gaseous Y(NH2)(NMe2)2⁻, doublet, anion of: amidobis(dimethylamido)yttrium by ωB97X-D3(BJ) => smallest yttrium–nitrogen internuclear separation (central atom to ligand) 2.189 Å, longest center-to-ligand Y–N distance 2.196 Å, smallest nitrogen–yttrium–nitrogen angle 106 degrees, widest N–Y–N angle 111 degrees
β-Si3N4 (space group P63/m), B on Si's site next to Hf on Si's site, charge 0, spin 1/2, about Cs symmetry, nucleus: Si with 4 N at 1.73 to 1.76 Å, 3.2 Å from the atom with the most spin, mean of 2 alike by DD-PBE0 on HSE06 geometries => Voronoi atomic spin population ρ 0.000 electrons
O vacancy with added NH near the interface of SiO2 on the polar faces of GaN, 0.7 Å into the amorphous SiO2 from interface 1, the Ga face, (0001), of GaN against SiO2 by r2SCAN meta-GGA (remark: one site in one model; one charge is only metastable; the same calculation in HSE06 missed its lab check) => +2/+1 CTL relative to the GaN VBM -0.72 eV, +1/0 CTL relative to the GaN VBM -0.30 eV
zinc blende AlN co-doped with 8.33% In and 8.33% Y on the cation sites, stress-free, one quasi-random Al40In4Y4N48 cell by DFT (PBEsol) (remark: not checked against measurements) => unit-cell dimension a 4.494 Å